Calculated properties

pristine Ge(100) in the p(2×2) asymmetric-dimer structure, band of the antisymmetric N-C stretch of CH3 bonded to N (mixed with the rock of CH3 bonded to N; the higher in wavenumber of 2 such; 4 modes per cell) at the reacting site after the step Hf(NMe2)4 → Hf(NMe2)3* + NMe2*, A_cell = 1.3 nm²; rev-vdW-DF2 (remark: not checked against measurements; the product may have lower forms); infrared intensity (per cell, field normal to the surface): 13 km/mol
C₂H₆ adsorption on clean P6_3mc ZnO(101̄0), not dissociated, surface concentration 0.75E14 cm-2; RPBE-D3//r2SCAN+rVV10; adsorption energy (negative if bound): -0.45 eV
gas-phase ion-pair formation e⁻ + TeCl(OtBu) → Te(OtBu)⁺ + Cl⁻ + e⁻; ωB97M-V//ωB97X-D3(BJ) (remark: not checked against measurements); thermochemical threshold energy at 0 K: 7.10 eV
amorphous La2Si2O7, reaction La-O + H2S → La-SH + H-O of one molecule with one La-O bond, mean over 2 typical bonds; r2SCAN+rVV10 (remark: this method missed its lab check on reaction energies; a learned potential made the glass; the search is unsure in glasses with a metal; at some sites the attacked bond doesn't fully break); reaction energy (from the free gas and the empty glass, negative if favourable): 0.97 eV
amorphous In-Ga-Zn-O (In:Ga:Zn = 1:4:1), O atom (bonded to 1 In and 2 Ga; 2.96 Å from the defect) at an O vacancy holding two H (charge +2; as one H on metal and a hydroxyl; the missing O was bonded to 1 In, 1 Ga and 1 Zn; nearest metals Ga at 2.0 Å, In at 2.2 Å, Zn at 2.2 Å, Ga at 3.2 Å and Ga at 3.8 Å); DFT (r2SCAN) (remark: not checked against measurements; a learned potential made the glass; without the cell's charged background, about 0.2 eV higher per unit of positive charge; with the core hole its sign may differ); initial-state O 1s binding-energy shift (relative to its element's mean in the defect-free film): 0.07 eV; initial-state O 1s binding-energy shift (relative to the same atom without the defect): 0.24 eV
amorphous In-Ga-Zn oxide (In:Ga:Zn = 1:3:6), Zn atom (bonded to 4 O; 2.64 Å from the defect) at interstitial H (charge -1; as a hydroxyl; nearest metals Zn at 2.4 Å, Ga at 2.4 Å, Zn at 2.5 Å, Zn at 2.6 Å and Ga at 2.6 Å); DFT (r2SCAN) (remark: such values missed their lab check; a learned potential made the glass; metals trap two of the electrons, and in HSE06 such forms are almost never as stable as charge +1; includes a lasting rearrangement of the glass; the sign means little, as η is near 1); quadrupole coupling C_Q of ⁶⁷Zn: -23.2 MHz; field-gradient asymmetry η: 0.98
interstitial O in amorphous InGaZnO4 of low density (5.53 g/cm³), at a site where it rests at charge 0 as a peroxide ion, with O bonded to Ga at 1.87 Å, Zn at 1.95 Å, and O bonded to Zn at 1.96 Å, Zn at 2.19 Å; DFT (r2SCAN) (remark: a learned potential made the glass; not checked against measurements, and a related check on crystals missed; the RPA puts such levels lower in energy; one site in one model; includes a lasting rearrangement of the glass); transition level below conduction band (0/-2): 1.39 eV
an As dangling bond (backed by one As, one Ga and one In) near the interface of Al2O3 on As-terminated In0.5Ga0.5As(001), 1.4 Å into the In0.5Ga0.5As from interface 2, the lower As-terminated (001) face of In0.5Ga0.5As against Al2O3, total charge 0, reaction: As-H + H2O → As-OH + H2; r2SCAN + harmonic transition-state theory (remark: one path at one site in one model; an end point may not be fully relaxed; may include a change elsewhere in the stack; more than one step, with one saddle converged; only H's modes are counted, with one too many at the saddle; no tunnelling; not checked against measurements); kinetic isotope effect on the reverse rate, hydrogen over deuterium (at 125 °C): 1.6; kinetic isotope effect on the reverse rate, hydrogen over deuterium (at 400 °C): 1.4
hydroxylated (1̄11) surface of monoclinic HfO₂ with 2.3 terminal OH/nm² and 2.3 bridging OH/nm², band of the O-H stretch of hydrogen-bonded OH bonded to two Hf (the lower in wavenumber of 2 such; one mode per cell) at the reacting site before the step O-H* + O-MoO2Cl* → (O)2MoO2* + HCl (earlier: MoO2Cl2 binds at O-H and loses Cl as HCl), A_cell = 1.3 nm²; DFT-PBEsol (remark: not checked against measurements; other bonds also changed, which the equation doesn't show); infrared intensity (per cell, field normal to the surface): 27 km/mol
Ru substituting for Co at the Σ3 (112)[11̄0] symmetric tilt boundary in fluorite CoSi₂, solute concentration at the boundary of 1 atom/1.04 nm²; DFT-PBEsol (remark: not checked against measurements; the fracture surfaces are metastable); Rice-Wang change in the work of separation per solute atom (negative if embrittling) (solute at its most stable site on either fracture surface): 0.02 eV
amorphous In-Zn-O with In:Zn = 2:1, O atom (bonded to 2 In and 1 Zn; 3.24 Å from the defect) at two interstitial H from a split H2 (charge 0; as one H on metal and a hydroxyl; the metals nearest to either H are Zn at 1.8 Å, In at 2.0 Å, Zn at 2.5 Å, In at 2.6 Å and In at 2.6 Å); DFT (r2SCAN) (remark: not checked against measurements; a learned potential made the glass; with the core hole its sign may differ); initial-state O 1s binding-energy shift (relative to its element's mean in the defect-free film): -0.41 eV; initial-state O 1s binding-energy shift (relative to the same atom without the defect): 0.05 eV
H₃PO₄-mediated Si–O bond scission in the SiO₂ model cluster SiF₃-OSi(OH)₃ in water, 1 M etchant, no further explicit water, associative path; r2SCAN-D4/SMD//B3LYP-D4 (remark: this method missed its lab check); Gibbs energy barrier at 25 °C (largest rise from the reactants or any minimum reached first): 54.9 kJ/mol; log10 of the Eyring rate per bond in s⁻¹ (25 °C, 1 mol/L of etchant): 3.2
NH₂/H-terminated Si(100)-(2×1) (one of each per dimer, all NH₂ on the same side of the dimer row), surface N atom (bonded to 2 H and Si, and to Cl of the adsorbate; donating an H bond to N; level with the adsorbate-free surface's top heavy atom) beside intact adsorbed ClF3, surface concentration Γ = 0.85 nm⁻²; HSE06 ΔSCF on r2SCAN+rVV10 geometries (remark: at best metastable, as a reacted form is lower); core-level N 1s binding energy (from the vacuum level of the adsorbate-free surface, calibrated to one measured line): 403.82 eV
hydroxylated hexagonal La₂O₃(0001) (10.0 OH/nm²), O atom (bonded to C; accepting 3 H bonds from O) of intact adsorbed hexafluoroacetylacetone (enol), surface concentration Γ = 0.83 nm⁻²; PBEsol ΔSCF on r2SCAN+rVV10 geometries (remark: its lab check passed, but had no case like this; one of several forms of this termination; the surface is metastable, as it has a lower form; the substrate's O line converged slowly; a bond of the surface opens; a little less sure, as it converged slowly); core-level O 1s binding-energy shift (relative to the substrate's own line): 2.44 eV
cubic boron nitride, N on the B site, charge -1, Cs symmetry, atom: the defect's N, with 2 N as neighbours; DFT (r2SCAN); bond angle N-N-N: 124 degrees
O vacancy near the interface of amorphous SiO₂ on monolayer MoS₂, 3.2 Å into the amorphous SiO2 from interface 1, total charge 0, reaction: Si-Si + H2O → Si-OH + H-Si; HISS (remark: one path at one site in one model; an end point may not be fully relaxed; may include a change elsewhere in the stack; not checked against measurements); reverse barrier: 2.64 eV
an intermediate of the gas-phase reaction Ru(C2H5)Cp(CO)2 + HOSiH2OSiH2OH → Ru(OSiH2OSiH2OH)Cp(CO)2 + C2H6, singlet, whose only reacting bonds are the old Ru-C and the old H-O and the new H-C; path: proton relay through the neighboring OH; second reactant: a molecular model of a pair of neighbouring silanols; surface modeled: silica; ωB97X-D3(BJ); entropy at 298 K and 1 bar relative to the separated reactants: -195.4 J/(mol K); Ru-H distance (additional bond between the two reactants): 1.85 Å; Ru-H Mayer bond order (additional bond between the two reactants): 0.20; total Hirshfeld charge on the first reactant's atoms: 0.71 e
Ir_i in amorphous Al₂SiO₅, charge q = +3, E_F − E_VBM = E_g/2, mean of the per-cell minimum-energy sites; DD-PBE0 on r2SCAN geometries (remark: not checked against measurements; a learned potential made the glass); solution energy (against a free Ir atom): -1.06 eV
amorphous In-Ga-Zn-O (In:Ga:Zn = 10:1:1), O atom (bonded to 4 In; 2.53 Å from the defect) at an O vacancy (charge +2; the missing O was bonded to 2 In and 1 Ga; nearest metals Ga at 1.3 Å, In at 2.4 Å, In at 2.5 Å, Zn at 2.9 Å and In at 3.3 Å); DFT (r2SCAN) (remark: such values missed their lab check; a learned potential made the glass; includes a lasting rearrangement of the glass); quadrupole coupling C_Q of ¹⁷O: 3.13 MHz; field-gradient asymmetry η: 0.59
SiO₂/Si(001) interface, Si dangling bond (backed by three Si, a centre of the Pb family) near the interface, 0.9 Å into the Si from interface 1, total charge 0, reaction: Si-F + H2O → Si-OH + HF; HISS (remark: one path at one site in one model; the reactants have a lower arrangement; the products have a lower arrangement; not checked against measurements); reaction energy (final less initial state): 0.07 eV
monoclinic ZrO2 (P21/c), Ni on Zr's site, charge +1, spin 1/2, about C1 symmetry, nucleus: Zr with 7 O at 2.03 to 2.47 Å, 2.47 Å from the atom with the most spin; PBEsol on HSE06 geometries (remark: a lower, rearranged state exists); net spin on the atom (in its Voronoi cell): -0.007 electrons
MgO (magnesium oxide) (Fm3̄m), Al-Ti pair (Al_Mg–Ti_Mg), charge 0, spin 3/2, about C2v symmetry, nucleus: O with 5 Mg at 2.00 to 2.10 Å and 1 Ti at 2.23 Å, 2.23 Å from the atom with the most spin, mean of 2 alike, the higher in isotropic coupling's size of 2 such; r2SCAN on HSE06 geometries (remark: in a test radical the isotropic part was over 25% off the all-electron value); isotropic ¹⁷O hyperfine coupling a: -7.78 MHz; axial ¹⁷O hyperfine coupling b (A∥ = a + 2b): 1.11 MHz
H atom transfer from adsorbed CH₂CHCCH to the Al-terminated Ni₂Al₃(101̄1) surface, leaving CH₂CHCC*; optB88-vdW//rev-vdW-DF2 (remark: the same calculation in rev-vdW-DF2 missed its lab check); activation barrier from the adsorbed reactant: 1.58 eV; energy of the transition state relative to the gas-phase reactant: -2.07 eV
polar orthorhombic (Pca21) ZrO2 with V on 6.25% of the cation sites and N on 3.12% of the anion sites, stress-free, one quasi-random Zr30V2O62N2 cell, uniform polarization reversal with the polar and spacer layers swapping roles; DFT-PBEsol (remark: the same calculation in r2SCAN+rVV10 missed its lab check; real films switch at far lower fields); intrinsic coercive field from the path's steepest slope (forward): 8.4 MV/cm; intrinsic coercive field from the path's steepest slope (backward): 4.5 MV/cm